Computed values

r²SCAN+D3(BJ) predicts that ordered NbSe0.25S1.75 (P3m1) has a calculated density of 4.744 g/cm³, a mean nearest-neighbour (NN) spacing of 2.481 Å, a unit-cell edge length a of 6.770 Å, a cell length c of 5.953 Å, a mean Se–neighbor distance (3 nearest neighbors) of 2.599 Å and a mean S–neighbor distance (3 nearest neighbors) of 2.473 Å.
PBEsol predicts that a neutral vacant Se site (VSe) in ordered PbS0.2Se0.4Te0.4 (Immm) (30-atom cell, from the pure elements) (remark: doubtful: a reported test of magnetic order or of stability may not show what is said of it) has an energy of formation of 2.19 eV.
LDA gives a thin (001)-oriented layer of PtCo2 (about 11 Å thick, with Rh for the outermost Co) a largest local magnetic moment (spin contribution) of 1.661 μ_B.
MS0 predicts that a substitutional Ba impurity at the Lu site (BaLu) in Lu2Si2O7 (C2/m) (1 in 6) (remark: doubtful: it includes the strain energy of another functional's geometry) has a substitution energy E_sub of 4.40 eV.
HSE06 predicts that NbVO4 (C2/m) has a volume of 12.7 A^3/atom.
HSE06 gives Cd6MgSe6Te (R3m) a theoretical largest Eg near the Fermi energy of 1.418 eV and a theoretical E_gap (HOMO-LUMO) of 1.418 eV.
r²SCAN predicts that Ni4PtPd4Co4 (I4/m) has a net magnetic moment μ of 0.98 Bohr magnetons per atom.
r²SCAN gives P substituting for Te (site 1 of 3) in MgCd5Te6 (P-4m2) (1 in 12) a substitution energy E_sub of 1.87 eV.
PET-OMat-S (machine-learned potential) gives a substitutional Hf impurity at the Al site (HfAl) in AlPt3 (P4/mbm) (1 in 8) a substitution energy E_sub of -1.53 eV.
HSE12 predicts that a substitutional Ga impurity at the In site (GaIn) (site 1 of 2) in In3Te4 (R-3m) (1 in 12) has a mean density of states in a window of roughly ±0.4 eV centred on EF of 0.165 states/eV per atom.
rev-vdW-DF2 gives Ni substituting for Cu in Sr2Pt4CuAl3 (P-4m2) (1 in 4) a mean density of states in a window of roughly ±0.4 eV centred on EF of 0.495 states/eV per atom.
HSE06 predicts that NiRuSc2(110) surface (P4/mmm) (13.5 Å film) has a mean density of states in a window of roughly ±0.2 eV centred on EF of 0.453 states/eV per atom.
MACE-MPA-0 (machine-learned potential) gives CoPt (P-3m1) a lowest zone-center optical phonon frequency (negative if imaginary) of 38.75 1/cm.
PBEsol predicts that IrV2Ti (F-43m) has a lowest zone-center optical phonon frequency (negative if imaginary) of 209.5 1/cm.
HSE06 gives Ti2NbC3(11-20) surface (P-3m1) (9.2 Å film) a theoretical Eg of 0.00 eV.
HSE06 predicts that Si2As2O (Cmc21) has a calculated density of 3.610 g/cm³, a mean nearest-neighbour (NN) spacing of 1.927 Å, a unit-cell edge length a of 10.37 Å, a cell parameter along the b axis of 6.475 Å, a cell length c of 6.086 Å and a mean As–neighbor distance (3 nearest neighbors) of 2.355 Å.
PBE0 predicts that Na4H8InBO8Cl2 (P-4m2) has a theoretical Eg of 6.21 eV.
optB88-vdW gives a neutral Sc antisite on the In site (ScIn) (site 2 of 2) in In2ScYN4 (C2/m) (32-atom cell, from the pure elements) (remark: doubtful: it includes the strain energy of another functional's geometry) an energy of formation of -4.44 eV.
r²SCAN predicts that a substitutional Pt impurity at the Co site (PtCo) in CoThSb (F-43m) (1 in 8) has a unit-cell edge length a of 6.539 Å, an avg. dopant–NN distance (8 neighbors) of 2.909 Å and a relative change in volume per atom of 1.809 %.
HSE06 predicts that NiNbGe (I4/mmm) (remark: doubtful: it includes the strain energy of another functional's geometry) has a formation enthalpy of -0.52 eV per atom.
r²SCAN gives a neutral vacant O site (VO) (site 1 of 3) in ZnO (R3m) (24-atom cell) a theoretical largest Eg near the Fermi energy of 1.796 eV and a theoretical E_gap (HOMO-LUMO) of 1.796 eV. Experimentally, undoped ZnO (adamantine, P63mc) has a band gap of 3.3 eV (300 K).
HSE06+D3(BJ) predicts that an isolated sheet of NbZrSe4 (P2/m) (1 layer) (remark: doubtful) has a work function Φ of 5.14 eV.
SCAN+rVV10 predicts that Al2Mo (Cmcm) has a mean density of states in a window of roughly ±0.2 eV centred on EF of 0.268 states/eV per atom.
HSE06 gives MoTaN2 (P2) a volume of 10.3 A^3/atom.
r²SCAN gives a neutral Cu antisite on the S site (CuS) (next to 3 Cr and 1 Cu) in Cr4ZnCuS8 (F222) (28-atom cell, from the pure elements) an energy of formation of 2.89 eV.
r²SCAN predicts that a neutral vacant In site (VIn) in ordered Sc0.25In0.5Al0.25N (Amm2) (32-atom cell) has a mean outward NN displacement Δr around the defect of 0.158 Å and a greatest distance moved by any host atom of 0.291 Å.
r²SCAN gives Co3Fe (P-3m1) a net magnetic moment μ of 1.99 Bohr magnetons per atom.
r²SCAN+SOC predicts that CuPdIrTi(110) surface (F-43m) (4.3 Å film) has a mean density of states in a window of roughly ±0.2 eV centred on EF of 0.568 states/eV per atom.
PBEsol gives Cs5F4Cl (C2/m) a ΘD (elastic) of 150.2 K.
rVV10 predicts that a substitutional Sb impurity at the Se site (SbSe) (next to 3 Pt) in PtSn3S6Se2 (P3m1) (1 in 6) (remark: doubtful) has a net μ_spin per cell of 0.233 μ_B and a largest local magnetic moment (spin contribution) of 0.028 μ_B.
PBEsol+D3(BJ) predicts that the (10-11) surface of Au3SnBi3 (R-3) (13.6 Å film) has a work function Φ of 4.00 eV.
vdW-DF-C09 gives InCu10La (Pmmm) a mean density of states in a window of roughly ±0.4 eV centred on EF of 0.405 states/eV per atom.